Simulation summary

1. 1T-PtTe2: r2SCAN+rVV10 N(E) within ~0.2 eV of EF 0.391 states/eV per atom, mean Fermi velocity ⟨vF⟩ 5.529 10⁵ m/s
2. Fe3NiP4 in Pm, +1.5% uniaxial strain along [100]: optB88-vdW N(E) within ~0.2 eV of EF 0.394 states/eV per atom, energy relative to the unstrained structure 2.598 meV atom⁻¹, uniaxial tensile stress (negative in compression) 4.682 GPa
3. IrCuAl2 in P4/mmm: vdW-DF N(E) within ~0.2 eV of EF 0.269 states/eV per atom, mean Fermi velocity ⟨vF⟩ 7.133 10⁵ m/s
4. Au2InAs in Pmn21: DFT (PBE) N(E) within ~0.2 eV of EF 0.347 states/eV per atom
5. NbTaSe2Te2 in P-6m2, pressure: 3 GPa: DFT-LDA N(E) within ~0.2 eV of EF 1.030 states/eV per atom
6. K2PbSiTe4 in C2/m, +1.5% biaxial strain in the (001) plane: DFT (PBE) N(E) within ~0.2 eV of EF 0.550 states/eV per atom, energy relative to the unstrained structure 2.121 meV atom⁻¹, ⟨σ∥⟩ (tension positive) 0.614 GPa
7. Ni4AuCuSn2 in Amm2: DFT-LDA (remark: doubtful: it relaxed to a cell whose proportions differ from the given one's by over 8%) N(E) within ~0.2 eV of EF 0.515 states/eV per atom
8. CuFeSe2 in P3m1: DFT (PBEsol) N(E) within ~0.2 eV of EF 1.046 states/eV per atom, mean Fermi velocity ⟨vF⟩ 1.953 10⁵ m/s, spin polarisation of the electronic states near the Fermi level -36.10 %, max. atomic spin moment ms 3.088 Bohr magnetons